formula & space group & functional & result \\
\hline
Cs2PdBi2 & Cmcm & r2SCAN+rVV10 & density of states effective mass for electrons 1.1 m₀; CB effective density of states at 300 K 2.8e+19 per cm³; CB1–CB2 separation 0.09 eV; m$_{h}$* 1.6 m₀; valence-band density-of-states effective mass 4.7 m₀; effective valence band density of states (300 K) 2.6e+20 per cm³ \\
orthorhombic Ba$_{2}$Ac$_{2}$S$_{5}$ & Cmce & r2SCAN+rVV10 shifted to the HSE06 gap & refractive index n along [100] at λ = 589 nm 2.43; n (E ∥ b, λ = 589 nm) 2.45; refractive index at 589 nm for light polarized along c 2.43 \\
rhombohedral Sr$_{3}$In(BO$_{3}$)$_{3}$ & R$\bar{3}$ & r2SCAN shifted to the HSE06 gap & long-wavelength refractive index 1.73; ion-clamped dielectric constant 2.99; index of refraction at 589 nm 1.75; double refraction at long wavelengths 0.013; birefringence (λ = 589 nm) 0.013; ν$_{d}$ 61 \\
Cs2LiSrBr5 & Cmc21 & r2SCAN+rVV10 & minimum Li–Br interatomic distance 2.43 angstrom; minimum Sr–Br interatomic distance 2.97 angstrom; minimum Cs–Br interatomic distance 3.48 angstrom \\